{"formula": "bixbyite In2O3", "case": "beryllium replacing indium (Be_In), charge +1, spin 1, on the In site with 6 O at a mean 2.19 Å, about C1 symmetry, nucleus: In with 6 O at 2.11 to 2.20 Å, 2.17 Å from the atom with the most spin", "xc": "r²SCAN on HSE06 geometries", "remark": "a lower, rearranged state exists; the isotropic part lacks core polarization", "isotropic ¹¹⁵In hyperfine coupling a [MHz]": -65.9, "axial ¹¹⁵In hyperfine coupling b (A∥ = a + 2b) [MHz]": -1.87}
{"formula": "ZnGaInO4", "sg": "P2/m, no. 10", "case": "vanadium replacing gallium, Ga and Zn ordered in rows, charge 0, spin 1, about Cs symmetry, nucleus: In with 6 O at 2.16 to 2.23 Å, 3.64 Å from the atom with the most spin", "xc": "PBEsol on HSE06 geometries", "remark": "the isotropic part lacks core polarization", "isotropic ¹¹⁵In hyperfine coupling a [MHz]": 45.5, "axial ¹¹⁵In hyperfine coupling b (A∥ = a + 2b) [MHz]": 0.89}